In the lab, ZnS (F-43m) shows a band gap of 3.6 eV (β, 0 K). SCAN gives sphalerite (zinc(II) sulfide) a computed direct band gap of 2.504 eV.